{"formula": "Ba₃CaFe₂O₉", "sg": "P-3m1", "case": "point defect Cu_Fe, 1-in-6 replacement", "xc": "r2SCAN", "total spin magnetic moment of the cell [μB]": 3, "maximum site-projected spin moment [μB]": 2.390}
{"formula": "Mg₂FeTaO₆", "sg": "R3", "case": "neutral point defect Ta_Fe, supercell of 40 atoms", "xc": "TASK", "remark": "not the ground state", "total spin magnetic moment of the cell [μB]": 13, "maximum site-projected spin moment [μB]": 3.916}
{"formula": "Sn3GeO8", "sg": "Cm", "case": "neutral Sn vacancy (site 2 of 3), 36-atom cell", "xc": "PBEsol", "total spin magnetic moment of the cell [μB]": 4, "maximum site-projected spin moment [μB]": 0.587}
{"formula": "MgV₄O₁₀", "sg": "P-1", "case": "point defect W_V (4-fold site), 1-in-8 replacement", "xc": "HLE16", "total spin magnetic moment of the cell [μB]": 5.001, "maximum site-projected spin moment [μB]": 1.803}
{"formula": "Ca₃CuRhO₆", "sg": "C2/c", "case": "neutral point defect Liᵢ, supercell of 44 atoms", "xc": "r2SCAN", "remark": "doubtful: the cells may be in different spin or electronic states, so their differences needn't come from the stated change", "total spin magnetic moment of the cell [μB]": 6.986, "maximum site-projected spin moment [μB]": 0.604}
{"formula": "Ba2SrCaS4", "sg": "P2/m", "case": "As substituting for S (next to 3 Ba, 1 Ca and 2 Sr), 1 in 16", "xc": "PBEsol+D3", "total spin magnetic moment of the cell [μB]": 1, "maximum site-projected spin moment [μB]": 0.569}
{"formula": "YVO₄", "sg": "I4₁/amd", "case": "point defect Re_Y, 1-in-8 replacement", "xc": "mTASK", "total spin magnetic moment of the cell [μB]": 4, "maximum site-projected spin moment [μB]": 2.677}
{"formula": "orthorhombic CaZrO₃", "case": "point defect Cd_Zr, 1-in-8 replacement", "xc": "r2SCAN", "total spin magnetic moment of the cell [μB]": 2, "maximum site-projected spin moment [μB]": 0.260}
{"formula": "SO3", "sg": "P21/c", "case": "Fe substituting for S, 1 in 8", "xc": "r2SCAN+rVV10", "total spin magnetic moment of the cell [μB]": 2, "maximum site-projected spin moment [μB]": 1.166}
{"formula": "delafossite LaCuO₂", "sg": "R-3m", "case": "point defect Nb_La, 1-in-8 replacement", "xc": "HSE06", "remark": "doubtful: the moment doesn't fit the electron count, so bands are partly filled on this k-mesh", "total spin magnetic moment of the cell [μB]": 1, "maximum site-projected spin moment [μB]": 0.607}
{"formula": "BaSrSi", "sg": "F-43m", "case": "neutral point defect Va_Sr, supercell of 24 atoms", "xc": "LDA", "remark": "doubtful", "total spin magnetic moment of the cell [μB]": 0.406, "maximum site-projected spin moment [μB]": 0.054}
{"formula": "Ru₂Rh₃CoAl₆", "sg": "I4/mmm", "case": "neutral point defect Ru_Al (next to 4 Rh and 4 Ru), supercell of 24 atoms", "xc": "HSE06", "remark": "doubtful", "total spin magnetic moment of the cell [μB]": 3.784}
{"formula": "NaLi₂CrO₄", "sg": "I-42m", "case": "neutral point defect Li_Cr, supercell of 32 atoms", "xc": "mTASK", "total spin magnetic moment of the cell [μB]": 2.945, "maximum site-projected spin moment [μB]": 0.887}
{"formula": "CaPb₂O₂Cl₂", "case": "neutral point defect Va_Cl in a sheet, supercell of 35 atoms", "xc": "TASK", "total spin magnetic moment of the cell [μB]": 1, "maximum site-projected spin moment [μB]": 0.221}
{"formula": "LuVO4", "sg": "C2/c", "case": "Fe substituting for V, 1 in 4", "xc": "PBEsol", "total spin magnetic moment of the cell [μB]": 3, "maximum site-projected spin moment [μB]": 2.008}
{"formula": "FePt₆Cu", "sg": "P4/mmm", "case": "point defect Ga_Cu, 1-in-4 replacement", "xc": "PBEsol", "remark": "doubtful", "total spin magnetic moment of the cell [μB]": 16.34}
{"formula": "ordered Mg₀.₇₅Zn₀.₂₅O", "sg": "P-43m", "case": "point defect P_O, 1-in-16 replacement", "xc": "N12", "total spin magnetic moment of the cell [μB]": 1, "maximum site-projected spin moment [μB]": 0.312}
{"formula": "Ca₂MnSbO₆", "sg": "C2/m", "case": "neutral point defect Va_Sb, supercell of 40 atoms", "xc": "r2SCAN+rVV10", "remark": "not the ground state", "total spin magnetic moment of the cell [μB]": 11, "maximum site-projected spin moment [μB]": 2.552}
{"formula": "KCr₅Se₈", "sg": "C2/m", "case": "neutral point defect Va_Se (site 3 of 4), supercell of 28 atoms", "xc": "r2SCAN", "total spin magnetic moment of the cell [μB]": 32, "maximum site-projected spin moment [μB]": 3.424}
{"formula": "ordered Cs₀.₅K₀.₅O", "sg": "C2/c", "case": "point defect Sr_K, 1-in-8 replacement", "xc": "r2SCAN+D3(BJ)", "remark": "doubtful", "total spin magnetic moment of the cell [μB]": 0.111, "maximum site-projected spin moment [μB]": 0.004}
{"formula": "lithium niobate-type MgTiO₃", "case": "point defect In_Mg, 1-in-8 replacement", "xc": "MVS", "total spin magnetic moment of the cell [μB]": 0.999, "maximum site-projected spin moment [μB]": 0.151}
{"formula": "Al₇NAs₆", "sg": "R3", "case": "point defect Mg_Al (site 1 of 3), 1-in-21 replacement", "xc": "PBEsol", "remark": "doubtful", "total spin magnetic moment of the cell [μB]": 0.000, "maximum site-projected spin moment [μB]": 0.000}
{"formula": "rock-salt MgSe", "sg": "Fm-3m", "case": "Ta substituting for Mg, 1 in 27", "xc": "r2SCAN", "total spin magnetic moment of the cell [μB]": 2.999, "maximum site-projected spin moment [μB]": 1.850}
{"formula": "elpasolite Rb₂NaCrF₆", "case": "point defect Ba_Rb, 1-in-6 replacement", "xc": "HLE16", "total spin magnetic moment of the cell [μB]": 10, "maximum site-projected spin moment [μB]": 3.526}